monoclinic GeSi2C2Sn [Cm], (010) slab, d_slab = 7.0 Å | PBE | surface energy σ: 1.1 J/m²
rhombohedral ScNbCo2Sb2 (scandium niobium cobalt antimonide) [R3m], (11-20) slab, d_slab = 8.3 Å | PBE (remark: doubtful: it includes the strain energy of another functional's geometry) | surface energy σ: 1.7 J/m²